Pt_2 on H-terminated Si(100)-(2×1), one H per dimer atom, most stable isomer identified, with any surface reaction by r2SCAN+rVV10 (remark: this method missed its lab check; it reacts with the surface, and a lower structure may well be missing) -> energy gain per atom on clustering of isolated adatoms (positive if clustering is favorable) 0.35 eV, per-atom energy with the bulk metal as zero 0.73 eV, cohesive energy per atom of the adsorbed cluster, including its bonding to the surface, vs. free atoms (positive = bound) 5.38 eV
Ti_4/AlN(10-10) (clean surface), minimum-energy configuration found, non-reacted with the surface by PBEsol (remark: the same calculation in r2SCAN+rVV10 missed its lab check; the flat form isn't level) -> energy gain per atom on clustering of isolated adatoms (positive if clustering is favorable) 0.56 eV, detachment energy of one atom to an isolated adatom 0.81 eV, per-atom energy with the bulk metal as zero 0.90 eV, cohesive energy per atom of the adsorbed cluster, including its bonding to the surface, vs. free atoms (positive = bound) 4.92 eV
Pt3 cluster on Ru(0001), minimum-energy configuration found, non-reacted with the surface by RPBE (remark: the same calculation in r2SCAN+rVV10 missed its lab check) -> energy gain per atom on clustering of isolated adatoms (positive if clustering is favorable) 0.20 eV, detachment energy of one atom to an isolated adatom 0.45 eV, per-atom energy with the bulk metal as zero -0.01 eV, cohesive energy per atom of the adsorbed cluster, including its bonding to the surface, vs. free atoms (positive = bound) 4.84 eV
Ru4 adsorbed on CH3-terminated α-cristobalite SiO2(101) (4.9 Si-CH3/nm²), minimum-energy configuration found, non-reacted with the surface by PBEsol (remark: the same calculation in r2SCAN+rVV10 missed its lab check; rests on an intact structure that is metastable against reacting with the surface) -> energy gain per atom on clustering of isolated adatoms (positive if clustering is favorable) 2.32 eV, detachment energy of one atom to an isolated adatom 4.00 eV, per-atom energy with the bulk metal as zero 3.87 eV, cohesive energy per atom of the adsorbed cluster, including its bonding to the surface, vs. free atoms (positive = bound) 3.90 eV, binding energy relative to separate adsorbed clusters of 2 and 2 atoms (positive if bound) 5.56 eV
W_6/GaN(10-10) (clean surface), minimum-energy configuration found, non-reacted with the surface by PBEsol (remark: the same calculation in r2SCAN+rVV10 missed its lab check; a larger cell may hold a lower, longer shape) -> energy gain per atom on clustering of isolated adatoms (positive if clustering is favorable) 1.71 eV, per-atom energy with the bulk metal as zero 2.51 eV, cohesive energy per atom of the adsorbed cluster, including its bonding to the surface, vs. free atoms (positive = bound) 6.63 eV, binding energy relative to separate adsorbed clusters of 3 and 3 atoms (positive if bound) 3.91 eV
W_2 cluster on the clean Ta-terminated θ-TaN(0001) surface, minimum-energy configuration found, non-reacted with the surface by PBEsol (remark: the same calculation in r2SCAN+rVV10 missed its lab check) -> energy gain per atom on clustering of isolated adatoms (positive if clustering is favorable) 0.50 eV, detachment energy of one atom to an isolated adatom 1.01 eV, per-atom energy with the bulk metal as zero 1.47 eV, cohesive energy per atom of the adsorbed cluster, including its bonding to the surface, vs. free atoms (positive = bound) 7.67 eV
a 2-atom Rh cluster on TiN(111), with a full layer of O in the places of the next N, lowest form found, unreacted with the surface by PBEsol (remark: the same calculation in r2SCAN+rVV10 missed its lab check; rests on an intact structure that is metastable against reacting with the surface; an idealized termination) -> energy gain per atom on clustering of isolated adatoms (positive if clustering is favorable) 0.00 eV, detachment energy of one atom to an isolated adatom 0.00 eV, per-atom energy with the bulk metal as zero 3.39 eV, cohesive energy per atom of the adsorbed cluster, including its bonding to the surface, vs. free atoms (positive = bound) 3.29 eV
2-atom tungsten cluster supported on hydroxylated α-Al2O3(0001) bearing 15.3 bridging OH per square nanometre, minimum-energy configuration found, non-reacted with the surface by PBEsol (remark: the same calculation in r2SCAN+rVV10 missed its lab check; may include a change of the surface itself; rests on an intact structure that is metastable against reacting with the surface) -> energy gain per atom on clustering of isolated adatoms (positive if clustering is favorable) 2.36 eV, detachment energy of one atom to an isolated adatom 4.71 eV, per-atom energy with the bulk metal as zero 5.67 eV, cohesive energy per atom of the adsorbed cluster, including its bonding to the surface, vs. free atoms (positive = bound) 3.47 eV
Rh2 cluster on Mo(110), minimum-energy configuration found, non-reacted with the surface by RPBE (remark: the same calculation in r2SCAN+rVV10 missed its lab check) -> energy gain per atom on clustering of isolated adatoms (positive if clustering is favorable) 0.00 eV, detachment energy of one atom to an isolated adatom 0.00 eV, per-atom energy with the bulk metal as zero -0.46 eV, cohesive energy per atom of the adsorbed cluster, including its bonding to the surface, vs. free atoms (positive = bound) 5.45 eV
Rh_2 on H-terminated Ge(100)-(2×1), one H per dimer atom, most stable isomer identified, with any surface reaction by PBEsol (remark: the same calculation in r2SCAN+rVV10 missed its lab check; may include a change of the surface itself; it reacts with the surface, and a lower structure may well be missing) -> energy gain per atom on clustering of isolated adatoms (positive if clustering is favorable) 0.46 eV, per-atom energy with the bulk metal as zero 1.11 eV, cohesive energy per atom of the adsorbed cluster, including its bonding to the surface, vs. free atoms (positive = bound) 5.56 eV
Rh 2-atom cluster on the bare (001) face of tetragonal W2N (β-Mo2N-type), most stable isomer identified, with any surface reaction by RPBE (remark: the same calculation in r2SCAN+rVV10 missed its lab check; it reacts with the surface, and a lower structure may well be missing; the surface is metastable, as it has a lower form) -> energy gain per atom on clustering of isolated adatoms (positive if clustering is favorable) 0.16 eV, per-atom energy with the bulk metal as zero -0.37 eV, cohesive energy per atom of the adsorbed cluster, including its bonding to the surface, vs. free atoms (positive = bound) 5.35 eV
Mn_6 on single-layer MoS2, minimum-energy configuration found, non-reacted with the surface by PBEsol (remark: the same calculation in r2SCAN+rVV10 missed its lab check) -> energy gain per atom on clustering of isolated adatoms (positive if clustering is favorable) 1.26 eV, detachment energy of one atom to an isolated adatom 1.51 eV, cohesive energy per atom of the adsorbed cluster, including its bonding to the surface, vs. free atoms (positive = bound) 2.64 eV
Ag6 cluster on Cu(111), minimum-energy configuration found, non-reacted with the surface by r2SCAN+rVV10 (remark: this method missed its lab check; a larger cell may hold a lower, longer shape) -> energy gain per atom on clustering of isolated adatoms (positive if clustering is favorable) 0.22 eV, detachment energy of one atom to an isolated adatom 0.40 eV, per-atom energy with the bulk metal as zero 0.23 eV, cohesive energy per atom of the adsorbed cluster, including its bonding to the surface, vs. free atoms (positive = bound) 2.95 eV, binding energy relative to separate adsorbed clusters of 4 and 2 atoms (positive if bound) 0.64 eV, binding energy relative to separate adsorbed clusters of 3 and 3 atoms (positive if bound) 0.74 eV
2-atom Al nanocluster on ML h-BN, minimum-energy configuration found, non-reacted with the surface by r2SCAN+rVV10 (remark: this method missed its lab check) -> energy gain per atom on clustering of isolated adatoms (positive if clustering is favorable) 0.78 eV, detachment energy of one atom to an isolated adatom 1.56 eV, per-atom energy with the bulk metal as zero 2.66 eV, cohesive energy per atom of the adsorbed cluster, including its bonding to the surface, vs. free atoms (positive = bound) 1.08 eV
a 5-atom Zn cluster on monolayer WSe2, lowest form found, unreacted with the surface by PBEsol (remark: the same calculation in r2SCAN+rVV10 missed its lab check; a larger cell may hold a lower, longer shape) -> energy gain per atom on clustering of isolated adatoms (positive if clustering is favorable) 0.35 eV, detachment energy of one atom to an isolated adatom 0.39 eV, per-atom energy with the bulk metal as zero 1.09 eV, cohesive energy per atom of the adsorbed cluster, including its bonding to the surface, vs. free atoms (positive = bound) 0.49 eV, binding energy relative to separate adsorbed clusters of 3 and 2 atoms (positive if bound) 0.65 eV
a 5-atom Ir cluster on Rh(111), lowest form found, unreacted with the surface by r2SCAN+rVV10 (remark: this method missed its lab check; the program warned about an electronic state; the slab's magnetism may be an artefact) -> energy gain per atom on clustering of isolated adatoms (positive if clustering is favorable) 1.05 eV, detachment energy of one atom to an isolated adatom 1.59 eV, per-atom energy with the bulk metal as zero 1.37 eV, cohesive energy per atom of the adsorbed cluster, including its bonding to the surface, vs. free atoms (positive = bound) 6.21 eV, binding energy relative to separate adsorbed clusters of 3 and 2 atoms (positive if bound) 2.18 eV
Ru6 cluster on Ir(111), minimum-energy configuration found, non-reacted with the surface by RPBE (remark: the same calculation in r2SCAN+rVV10 missed its lab check; the program warned about an electronic state) -> energy gain per atom on clustering of isolated adatoms (positive if clustering is favorable) 0.72 eV, detachment energy of one atom to an isolated adatom 1.21 eV, per-atom energy with the bulk metal as zero 0.96 eV, cohesive energy per atom of the adsorbed cluster, including its bonding to the surface, vs. free atoms (positive = bound) 5.02 eV, binding energy relative to separate adsorbed clusters of 4 and 2 atoms (positive if bound) 1.45 eV, binding energy relative to separate adsorbed clusters of 3 and 3 atoms (positive if bound) 1.47 eV
Au4 cluster on W(110), minimum-energy configuration found, non-reacted with the surface by RPBE (remark: the same calculation in r2SCAN+rVV10 missed its lab check; a larger cell may hold a lower, longer shape) -> energy gain per atom on clustering of isolated adatoms (positive if clustering is favorable) -0.04 eV, detachment energy of one atom to an isolated adatom 0.04 eV, per-atom energy with the bulk metal as zero -0.69 eV, cohesive energy per atom of the adsorbed cluster, including its bonding to the surface, vs. free atoms (positive = bound) 3.15 eV, binding energy relative to separate adsorbed clusters of 2 and 2 atoms (positive if bound) -0.09 eV